Calculations on [Ce(C4H5O6)(H2O)6]²⁺ dissolved in water (square antiprismatic, doublet, ligand bound by 1 alcohol OH and 1 carboxyl O, protonated at alcohol O, carboxyl O and coordinated alcohol O; ligand, in any protonation state: L-tartrate) with B3LYP-D4/C-PCM with no outer waters yield a bond length from Ce to the ligand's carboxyl O of 2.406 Å, a bond length from Ce to the ligand's alcohol OH of 2.597 Å, a shortest bond length from Ce to water of 2.550 Å and a longest bond length from Ce to water of 2.602 Å.